{"compound": "rhombohedral AtNaO3", "space_group": "R3c, rhombohedral", "method": "HSE06", "crystallographic density Dx [g/cc]": 6.119, "mean NN distance [Å]": 2.037, "a-axis lattice constant [Å]": 5.779, "unit cell dimension c [Å]": 15.81, "average bond length from Na to its 12 closest atoms [Å]": 3.012}
{"compound": "tetragonal At4Cl3FMg4", "space_group": "I-42m, tetragonal", "method": "HSE06+D3", "crystallographic density Dx [g/cc]": 5.297, "mean NN distance [Å]": 2.604, "a-axis lattice constant [Å]": 5.946, "unit cell dimension c [Å]": 18.84, "average distance from the Mg site to its 4 nearest neighbors [Å]": 2.523}
{"compound": "Nb5VSn2", "space_group": "P-4m2", "method": "r2SCAN", "crystallographic density Dx [g/cc]": 8.628, "mean NN distance [Å]": 2.680, "a-axis lattice constant [Å]": 5.245, "unit cell dimension c [Å]": 5.267, "average distance from the V site to its 14 nearest neighbors [Å]": 3.047}
{"compound": "orthorhombic F4La4S3Se", "space_group": "Fmm2, orthorhombic", "method": "r2SCAN", "crystallographic density Dx [g/cc]": 5.499, "mean NN distance [Å]": 2.637, "a-axis lattice constant [Å]": 8.152, "length of lattice vector b [Å]": 8.312, "unit cell dimension c [Å]": 14.38, "average bond length from S to its 12 closest atoms [Å]": 3.144}
{"compound": "trigonal BaMg6N6Sr2", "space_group": "P-31m, trigonal", "method": "r2SCAN", "crystallographic density Dx [g/cc]": 4.052, "mean NN distance [Å]": 2.272, "a-axis lattice constant [Å]": 6.297, "unit cell dimension c [Å]": 6.472, "average bond length from Sr to its 6 closest atoms [Å]": 2.791, "average bond length from Ba to its 6 closest atoms [Å]": 2.817}
{"compound": "monoclinic GeIn2MgN4", "space_group": "Pm, monoclinic", "method": "r2SCAN", "crystallographic density Dx [g/cc]": 5.760, "mean NN distance [Å]": 1.974, "a-axis lattice constant [Å]": 5.477, "length of lattice vector b [Å]": 3.351, "unit cell dimension c [Å]": 6.009, "conventional unit-cell parameter β [deg]": 90.18}
{"compound": "Li3N", "space_group": "Pm-3m", "system": "+2% uniaxial strain along [001]", "observed": "unstrained Li3N (phase not stated): density 1.27 g/cm³ (hexagonal)", "method": "r2SCAN", "crystallographic density Dx [g/cc]": 0.982, "mean NN distance [Å]": 1.942, "shortest N–neighbor distance in the first coordination shell [Å]": 1.932, "longest N bond length in the first coordination shell [Å]": 1.972, "avg. transverse strain εT [%]": -0.033}
{"compound": "cubic Mn3Rh", "space_group": "Pm-3m, cubic", "system": "+2.25% biaxial strain in the (001) plane", "method": "PBEsol", "remark": "doubtful", "crystallographic density Dx [g/cc]": 9.383, "mean NN distance [Å]": 2.554, "shortest Mn–neighbor distance in the first coordination shell [Å]": 2.554, "longest Mn bond length in the first coordination shell [Å]": 2.568, "strain perpendicular to the (001) plane [%]": 1.126}
{"compound": "hexagonal CdO", "space_group": "P63/mmc, hexagonal", "observed": "CdO (cubic, Fm-3m): density 8150 kg/m³, or 8.15 g/cm³ (298 K)", "method": "r2SCAN", "crystallographic density Dx [g/cc]": 6.871, "mean NN distance [Å]": 2.242, "a-axis lattice constant [Å]": 3.883, "unit cell dimension c [Å]": 4.753, "smallest separation between any cadmium atom and another atom [Å]": 2.242}
{"compound": "monoclinic Ag2BaS2SeSr", "space_group": "Cm, monoclinic", "method": "r2SCAN", "crystallographic density Dx [g/cc]": 5.135, "mean NN distance [Å]": 2.702, "a-axis lattice constant [Å]": 14.75, "length of lattice vector b [Å]": 4.401, "unit cell dimension c [Å]": 6.122, "conventional unit-cell parameter β [deg]": 108.2}
{"compound": "Ba2Cu3", "space_group": "R-3m", "method": "r2SCAN", "crystallographic density Dx [g/cc]": 5.384, "mean NN distance [Å]": 2.994, "a-axis lattice constant [Å]": 4.438, "unit cell dimension c [Å]": 25.24, "avg. 1NN shell distance (Cu site) [Å]": 2.922}
{"compound": "TiWGeSi3", "space_group": "P4mm", "method": "r2SCAN", "crystallographic density Dx [g/cc]": 7.623, "mean NN distance [Å]": 2.636, "a-axis lattice constant [Å]": 3.232, "unit cell dimension c [Å]": 8.105, "average distance from the Ti site to its 10 nearest neighbors [Å]": 2.665}
{"compound": "tetragonal LuZr4", "space_group": "I4/m, tetragonal", "method": "r2SCAN", "crystallographic density Dx [g/cc]": 7.420, "mean NN distance [Å]": 3.201, "a-axis lattice constant [Å]": 7.283, "unit cell dimension c [Å]": 4.555, "average distance from the Lu site to its 12 nearest neighbors [Å]": 3.257}
{"compound": "orthorhombic AlAsInP", "space_group": "Pmm2, orthorhombic", "method": "r2SCAN", "crystallographic density Dx [g/cc]": 4.247, "mean NN distance [Å]": 2.482, "a-axis lattice constant [Å]": 4.079, "length of lattice vector b [Å]": 4.092, "unit cell dimension c [Å]": 11.60, "average distance from the Al site to its 4 nearest neighbors [Å]": 2.426}
{"compound": "tetragonal S2Si", "space_group": "I4/mcm, tetragonal", "observed": "S2Si (orthorhombic, Ibam): density 2.02 g/cm³", "method": "r2SCAN", "crystallographic density Dx [g/cc]": 2.802, "mean NN distance [Å]": 2.318, "a-axis lattice constant [Å]": 5.751, "unit cell dimension c [Å]": 6.609, "average distance from the Si site to its 8 nearest neighbors [Å]": 2.803}
{"compound": "trigonal CGeO6Sn", "space_group": "P312, trigonal", "method": "HSE06", "crystallographic density Dx [g/cc]": 6.222, "mean NN distance [Å]": 1.721, "a-axis lattice constant [Å]": 4.591, "unit cell dimension c [Å]": 4.378, "average distance from the C site to its 6 nearest neighbors [Å]": 1.651}
{"compound": "tetragonal AlCo2Ni", "space_group": "P4/mmm, tetragonal", "method": "r2SCAN", "crystallographic density Dx [g/cc]": 7.511, "mean NN distance [Å]": 2.424, "average bond length from Ni to its 12 closest atoms [Å]": 2.521, "average bond length from Co to its 12 closest atoms [Å]": 2.521}
{"compound": "orthorhombic Ga4S4SeTe", "space_group": "Imm2, orthorhombic", "method": "r2SCAN", "crystallographic density Dx [g/cc]": 3.992, "mean NN distance [Å]": 2.326, "a-axis lattice constant [Å]": 6.927, "length of lattice vector b [Å]": 7.121, "unit cell dimension c [Å]": 10.35, "average distance from the Ga site to its 4 nearest neighbors [Å]": 2.360}
{"compound": "rhombohedral BaGa3H3Sn3Sr2", "space_group": "R3, rhombohedral", "method": "r2SCAN", "crystallographic density Dx [g/cc]": 5.336, "mean NN distance [Å]": 2.185, "a-axis lattice constant [Å]": 7.770, "unit cell dimension c [Å]": 15.73, "avg. 1NN shell distance (Ga site) [Å]": 1.717}
{"compound": "tetragonal AsPd5Sn", "space_group": "P4/mmm, tetragonal", "method": "r2SCAN", "crystallographic density Dx [g/cc]": 10.60, "mean NN distance [Å]": 2.604, "a-axis lattice constant [Å]": 4.029, "unit cell dimension c [Å]": 7.006, "average distance from the Sn site to its 12 nearest neighbors [Å]": 2.847}
{"compound": "Ca4BiSe2I", "space_group": "I4/mmm", "method": "r2SCAN", "crystallographic density Dx [g/cc]": 4.481, "mean NN distance [Å]": 3.074, "a-axis lattice constant [Å]": 6.212, "unit cell dimension c [Å]": 12.56, "average distance from the Se site to its 6 nearest neighbors [Å]": 3.119}
{"compound": "cubic CoIrMgZr", "space_group": "F-43m, cubic", "system": "+1.5% biaxial strain in the (110) plane", "method": "r2SCAN", "crystallographic density Dx [g/cc]": 9.660, "mean NN distance [Å]": 2.710, "shortest Zr–neighbor distance in the first coordination shell [Å]": 2.709, "longest Zr bond length in the first coordination shell [Å]": 2.763, "strain perpendicular to the (110) plane [%]": -1.127}
{"compound": "Sc2TiC2", "space_group": "C2/c", "method": "r2SCAN", "crystallographic density Dx [g/cc]": 3.725, "mean NN distance [Å]": 2.163, "a-axis lattice constant [Å]": 5.547, "length of lattice vector b [Å]": 9.876, "unit cell dimension c [Å]": 5.537, "conventional unit-cell parameter β [deg]": 108.0}
{"compound": "hexagonal BPt3", "space_group": "P6322, hexagonal", "method": "r2SCAN", "crystallographic density Dx [g/cc]": 18.12, "mean NN distance [Å]": 2.121, "a-axis lattice constant [Å]": 5.070, "unit cell dimension c [Å]": 4.908, "average distance from the Pt site to its 2 nearest neighbors [Å]": 2.121}